Computed values

compound, symmetry, case, functional, remark, result
OsAl, Pm-3m, "vacancy-mediated Zr diffusion, Al-site substitutional–vacancy pair, vacancy also on the Al site", DFT (r2SCAN), not checked against measurements; an upper bound; activation energies built on it missed their lab check, "migration barrier in all three dimensions 4.20 eV; peak energy of the highest impurity–vacancy exchange step, measured from the most strongly bound impurity–vacancy pair 4.16 eV"
TaB2, P6/mmm, "vacancy-mediated Fe diffusion, Ta-site substitutional–vacancy pair, vacancy also on the Ta site", RPBE on r2SCAN geometries, not checked against measurements; an upper bound; activation energies built on it missed their lab check, "migration barrier within the (001) plane 4.64 eV; upper bound on the 3D migration barrier 6.52 eV; peak energy of the highest impurity–vacancy exchange step, measured from the most strongly bound impurity–vacancy pair 1.58 eV"